PBEsol on HSE06 geometries gives the complex formed by F on the C site and B on the C site in 4H-silicon carbide (#186) (4H polytype, charge +1, spin 1/2, on the quasi-cubic site of C and the quasi-cubic site of C, about C1 symmetry, nucleus: Si with 4 C at 1.87 to 1.89 Å, 2.91 Å from the atom with the most spin) (remark: this charge is never the stable one; the isotropic part lacks core polarization) a Si-29 contact hyperfine constant of -30.6 MHz and an axial spin-dipolar term b of the ²⁹Si A-tensor (A∥ = a_iso + 2b) of -1.59 MHz.

DD-PBE0 on HSE06 geometries gives a vacancy of Si in diamond cubic Si (Fd-3m) (charge +1, spin 1/2, about D2d symmetry, nucleus: Si with 4 Si at 2.35 to 2.39 Å, 3.9 Å from the atom with the most spin, mean of 8 alike) (remark: the ground state is unsure; may not be the lowest state of this charge; not fully relaxed; not the lowest state that a search found; the isotropic part lacks core polarization) a Si-29 contact hyperfine constant of -7.97 MHz and an axial spin-dipolar term b of the ²⁹Si A-tensor (A∥ = a_iso + 2b) of -2.03 MHz.

HSE06 predicts that O on N's site next to a vacancy of Si in Si2N2O (Cmc21) (charge -2, spin 1/2, about C1 symmetry, nucleus: Si with 2 O at 1.65 to 1.67 Å and 2 N at 1.66 to 1.75 Å, part of the defect, 1.66 Å from the atom with the most spin) (remark: the isotropic part lacks core polarization) has a Si-29 contact hyperfine constant of 21.9 MHz and an axial spin-dipolar term b of the ²⁹Si A-tensor (A∥ = a_iso + 2b) of -2.54 MHz.

r²SCAN on HSE06 geometries gives the complex formed by Ge on the Si site and Ge on the Si site in quartz (silicon dioxide) (#154) (charge -1, spin 1/2, about C1 symmetry, nucleus: Si with 4 O at 1.58 to 1.63 Å, 3.2 Å from the atom with the most spin) (remark: this charge is never the stable one; the isotropic part lacks core polarization) a Si-29 contact hyperfine constant of -21.0 MHz and an axial spin-dipolar term b of the ²⁹Si A-tensor (A∥ = a_iso + 2b) of -1.02 MHz.

DD-PBE0 on HSE06 geometries gives the complex formed by P on the Si site and B on the Si site in beta-silicon nitride (#176) (charge -1, spin 1/2, about C1 symmetry, nucleus: Si with 4 N at 1.72 to 1.74 Å, 3.15 Å from the atom with the most spin) (remark: this charge is never the stable one; the isotropic part lacks core polarization) a Si-29 contact hyperfine constant of -88.4 MHz and an axial spin-dipolar term b of the ²⁹Si A-tensor (A∥ = a_iso + 2b) of -4.88 MHz.

DD-PBE0 on HSE06 geometries gives a F interstitial defect in zincblende SiGe (an ordered alloy, charge 0, spin 1/2, about Cs symmetry, nucleus: Si with 4 Ge at 2.40 to 2.41 Å, 5.99 Å from the atom with the most spin, mean of 6 alike) (remark: this charge is never the stable one; the isotropic part lacks core polarization) a Si-29 contact hyperfine constant of -11.7 MHz and an axial spin-dipolar term b of the ²⁹Si A-tensor (A∥ = a_iso + 2b) of -0.52 MHz.